Ga3BN4 in Cm, No. 8; DFT (r2SCAN) (remark: has imaginary modes); largest imaginary phonon frequency -214 cm^-1; highest phonon frequency ω_max 954 cm^-1; highest longitudinal-optic mode frequency at the Brillouin zone centre 954 cm^-1
Na2OsO4 in P-62m, No. 189; DFT (r2SCAN) (remark: has imaginary modes); largest imaginary phonon frequency -190 cm^-1; highest phonon frequency ω_max 854 cm^-1; highest longitudinal-optic mode frequency at the Brillouin zone centre 854 cm^-1
Sr4AlMoO8 in Cmmm, No. 65; r2SCAN+U (remark: has imaginary modes); largest imaginary phonon frequency -319 cm^-1; highest phonon frequency ω_max 835 cm^-1
SrSnF4 in P4/mmm, No. 123; DFT (r2SCAN) (remark: has imaginary modes); largest imaginary phonon frequency -133 cm^-1; highest phonon frequency ω_max 363 cm^-1; highest longitudinal-optic mode frequency at the Brillouin zone centre 363 cm^-1